DFT results

## gaseous AsH(NEt2)2⁺, doublet, cation of: bis(diethylamino)arsine
ωB97X-D3(BJ) results
distance between the central As atom and a coordinating H atom: 1.523 Å
shortest center-to-ligand As-N distance: 1.763 Å
largest As–N separation between centre and ligand: 1.953 Å
smallest H–As–N bond angle: 88 deg
max. bond angle H-As-N: 100 deg
N-As-N bond angle: 102 deg